{"compound": "gaseous SiCpF3", "system": "name: (cyclopentadienyl)trifluorosilane", "method": "ωB97X-D3(BJ)", "net atomic charge of silicon in the Hirshfeld scheme [e]": 0.58, "Hirshfeld charge on the Cp ligand [e]": -0.01, "Hirshfeld charge q(F) per atom [e]": -0.18}
{"compound": "gaseous SiFBr⁻", "system": "doublet, anion of: bromofluorosilylene", "method": "ωB97X-D3(BJ)", "net atomic charge of silicon in the Hirshfeld scheme [e]": -0.29, "net atomic charge of fluorine in the Hirshfeld scheme [e]": -0.30, "net atomic charge of bromine in the Hirshfeld scheme [e]": -0.41, "Hirshfeld spin population on the Si atom": 0.86, "Hirshfeld spin population on the F atom": 0.06, "Hirshfeld spin population on the Br atom": 0.08}
{"compound": "gaseous SiH(OH)2", "system": "name: hydridodihydroxosilicon", "method": "ωB97X-D3(BJ)", "net atomic charge of silicon in the Hirshfeld scheme [e]": 0.34, "Hirshfeld charge of the lone H atom attached to the central Si atom [e]": -0.07, "lowest Hirshfeld charge on a single hydroxo ligand [e]": -0.15, "maximum OH ligand charge (Hirshfeld) [e]": -0.13, "Hirshfeld spin population on the Si atom": 0.72, "spin population (Hirshfeld) of the terminal hydrogen attached to the central silicon": 0.10}
{"compound": "gaseous SiF2(NH2)2", "system": "name: diaminodifluorosilane", "method": "ωB97X-D3(BJ)", "net atomic charge of silicon in the Hirshfeld scheme [e]": 0.55, "Hirshfeld charge q(F) per atom [e]": -0.21, "stockholder (Hirshfeld) charge on each amido group [e]": -0.06}